DFT results

Sc2TiN3 (Immm) was studied in PBEsol, where its energy of formation equals -2.02 eV/atom.
SbSe (R-3m) was studied in rev-vdW-DF2, where its energy of formation equals -0.21 eV/atom.
ScPt2Ge (Cmcm) was studied in PBEsol, where its energy of formation equals -1.01 eV/atom.
Within r2SCAN, Na3AgGaVO4 (R3m) is found to have an energy of formation of -1.75 eV/atom.
Within r²SCAN+rVV10, Ba3TiTe5 (Imm2) is found to have an energy of formation of -1.64 eV/atom.
Within r2SCAN, YAl2N3 (Cmc21) is found to have an energy of formation of -1.64 eV/atom.
Within r²SCAN+rVV10, IrTe3 (Im-3) is found to have an energy of formation of -0.02 eV/atom.
Within r2SCAN, Mg7CrSn4N12 (Pmn21) is found to have an energy of formation of -0.62 eV/atom.